compound	symmetry	functional	result
skutterudite YRu4P12	-	r2SCAN meta-GGA	shortest P–P bond length 2.30 Å; shortest Ru–P bond length 2.35 Å; shortest Y–P bond length 3.10 Å
PuTe3	Cmcm	r²SCAN+rVV10	shortest Te–Te bond length 3.08 Å; shortest Pu–Te bond length 3.20 Å
rhombohedral YOF	R-3m	r2SCAN meta-GGA	shortest Y–O bond length 2.26 Å; shortest Y–F bond length 2.42 Å
Sr5Ta4O15	P-3c1	r2SCAN meta-GGA	shortest Ta–O bond length 1.86 Å; shortest Sr–O bond length 2.55 Å